Q: What does r²SCAN on HSE06 geometries give for substitutional zirconium on the lanthanum site complexed with a hydrogen interstitial in hexagonal La₂O₃ (defect charge +1, electron spin 1/2, point symmetry ~C1) (remark: this charge is never the stable one)?
A: The total spin population on the H atoms is 0.33 electrons, the total spin population on the La atoms is 0.12 electrons, the total spin population on the O atoms is 0.27 electrons and the total spin population on the Zr atoms is 0.28 electrons.

Task: estimate the PBEsol on HSE06 geometries result for substitutional yttrium on the zirconium site complexed with a hydrogen interstitial in HfZrO₄ (Pc) (polar o-phase, (001) planes stacked Hf/Zr/Hf/Zr, q = +1, spin state S = 1/2, local symmetry ~C1) (remark: a lower, rearranged state exists).
Answer: total spin population on the H atoms 0.00 electrons, total spin population on the Hf atoms -0.02 electrons, total spin population on the O atoms 1.03 electrons, total spin population on the Y atoms 0.00 electrons and total spin population on the Zr atoms -0.01 electrons

Task: estimate the r²SCAN on HSE06 geometries result for substitutional yttrium on the hafnium site complexed with a hydrogen interstitial in monoclinic HfO₂ (defect charge +1, electron spin 1/2, point symmetry ~C1).
Answer: total spin population on the H atoms 0.00 electrons, total spin population on the Hf atoms -0.04 electrons, total spin population on the O atoms 1.05 electrons and total spin population on the Y atoms 0.00 electrons